Computed values

[r2SCAN+rVV10] Si2H6 on 4H-SiC(0001) terminated by one OH group per surface Si atom, intact molecule, surface coverage 1.02 nm^-2 (remark: an idealized termination): minimum non-bonding H···H separation, adsorbate to surface = 2.22 Å, largest change in silicon-silicon bond length on adsorption = 0.012 Å, maximum change in Si–H bond length upon adsorption = -0.001 Å
[r2SCAN+rVV10] B2H6 adsorbed on dehydrated a-SiO2 with strained, exposed Si sites and a free OH density of 1.4 nm⁻², intact molecule, surface coverage 0.69 nm^-2 (remark: one small patch, and a learned potential made the glass; the surface is metastable, as it has a lower form): minimum non-bonding H···H separation, adsorbate to surface = 1.99 Å, maximum change in B–H bond length upon adsorption = 0.010 Å
[r2SCAN+rVV10] 2,2,6,6-tetramethyl-3,5-heptanedione (enol) adsorbed on Si0.5Ge0.5(100)-(2×1), with one H on each dimer atom, intact molecule, surface coverage 0.41 nm^-2 (remark: one random arrangement of the alloy; at best metastable, as a reacted form is lower in r2SCAN+rVV10): minimum non-bonding H···H separation, adsorbate to surface = 2.27 Å
[r2SCAN+rVV10] Si(OEt)4 adsorbed on Si(111), with one CH3 on each top Si atom, coverage 0.87 per nm², intact: minimum non-bonding H···H separation, adsorbate to surface = 2.34 Å
[r2SCAN+rVV10] SiMe3(NMe2) adsorbed on AlN(0001), with NH2 on three in four of the top Al atoms and NH3 on the rest, coverage 1.00 per nm², intact (remark: the slab has an unscreened polarization field): minimum non-bonding H···H separation, adsorbate to surface = 2.12 Å, maximum change in Si–N bond length upon adsorption = 0.022 Å, maximum change in C–N bond length upon adsorption = 0.012 Å, maximum change in Si–C bond length upon adsorption = -0.011 Å
[r2SCAN+rVV10] Ti(NEt2)4 adsorbed on hydroxylated α-Al2O3(0001), with 15.3 bridging OH per nm², intact molecule, surface coverage 0.73 nm^-2: minimum non-bonding H···H separation, adsorbate to surface = 2.04 Å, maximum change in Ti–N bond length upon adsorption = 0.030 Å, maximum change in C–N bond length upon adsorption = 0.016 Å
[r2SCAN+rVV10] SiMe3F adsorbed on β-Si3N4(0001) with 6.0 NH2 and 6.0 NH per nm², coverage 0.67 per nm², intact: minimum non-bonding H···H separation, adsorbate to surface = 2.34 Å
[r2SCAN+rVV10] H2O adsorbed on diamond(100)-(2×1) with one H on each dimer atom, intact molecule, surface coverage 0.99 nm^-2: minimum non-bonding H···H separation, adsorbate to surface = 2.16 Å, maximum change in O–H bond length upon adsorption = 0.002 Å
[r2SCAN+rVV10] ZrCp(NMe2)3 adsorbed on TiN(111), with a full layer of NH in the places of the next N, coverage 0.68 per nm², intact (remark: an idealized termination): minimum non-bonding H···H separation, adsorbate to surface = 1.95 Å, maximum change in Zr–C bond length upon adsorption = -0.049 Å, maximum change in Zr–N bond length upon adsorption = 0.025 Å